Within B3LYP-D4/C-PCM with no outer waters, aqueous-phase [Cu(C2H2O2S)(H2O)3] (square pyramidal, doublet, ligand bound by 1 carboxyl O and 1 thiol S; ligand, in any protonation state: thioglycolate) is found to have a largest harmonic wavenumber of 3839 cm⁻¹.
Within B3LYP-D4/C-PCM with no outer waters, [CeF2(H2O)6]2+ (solvent: water) (CN 8 dodecahedron, mult. = 1) is found to have a largest harmonic wavenumber of 3824 cm⁻¹.
Within B3LYP-D4/C-PCM with no outer waters, aqueous-phase [Ti(C5H7NO4)(OH)2(H2O)] (distorted octahedral, singlet, ligand bound by 1 amine N and 2 carboxyl O; ligand, in any protonation state: L-glutamate) is found to have a largest harmonic wavenumber of 3805 cm⁻¹.
Within B3LYP-D4/C-PCM with no outer waters, the C6H16NO3⁺ cation in water (singlet, protonated at alcohol O ×3 and amine N; ligand, in any protonation state: triethanolamine) is found to have a largest harmonic wavenumber of 3801 cm⁻¹.
aqueous-phase [B(C2H3O2)(OH)2] (trigonal planar, singlet, ligand bound by 1 carboxyl O; ligand, in any protonation state: acetate) was studied in B3LYP-D4/C-PCM with no outer waters, where its largest harmonic wavenumber equals 3805 cm⁻¹.
aqueous-phase [Hf(H2NSO3)(OH)3(H2O)2] (distorted octahedral, singlet, ligand bound by 1 sulfuryl O; ligand, in any protonation state: sulfamate) was studied in B3LYP-D4/C-PCM with no outer waters, where its largest harmonic wavenumber equals 3845 cm⁻¹.
Within B3LYP-D4/C-PCM with no outer waters, aqueous [Fe(C2H7O7P2)(H2O)4]²⁺ (octahedral, sextet, ligand bound by 2 phosphoryl O, protonated at alcohol O and phosphoryl O ×3; ligand, in any protonation state: 1-hydroxyethane-1,1-diphosphonate) is found to have a largest harmonic wavenumber of 3803 cm⁻¹.
Within B3LYP-D4/C-PCM with no outer waters, aqueous-phase [Cr(C2H3N3)(H2O)5]3+ (octahedral, quartet, ligand bound by 1 ring N, protonated at ring N; ligand, in any protonation state: 1,2,4-triazole) is found to have a largest harmonic wavenumber of 3788 cm⁻¹.